Simulation summary

a short-circuited TiN(111)/Hf0.5Zr0.5O2(001)/TiN(111) capacitor with a polar Pca2_1 film and Ti-terminated electrodes (8 cation planes thick, ordered alloy, rock-salt TiN strained to fit the film, abrupt single-domain model, polarization counted from cubic fluorite, with Zr in place of all the outermost cations at its top interface, polarized toward the top interface, planes counted from the interface that the polarization points away from) was studied in r2SCAN+rVV10 (remark: not checked against measurements), where its avg. cation Bader charge, cation plane no. 1 equals 2.19 e, its avg. cation Bader charge, cation plane no. 2 equals 2.67 e, its avg. cation Bader charge, cation plane no. 3 equals 2.67 e, its avg. cation Bader charge, cation plane no. 4 equals 2.67 e, its avg. cation Bader charge, cation plane no. 5 equals 2.67 e and its avg. cation Bader charge, cation plane no. 6 equals 2.66 e.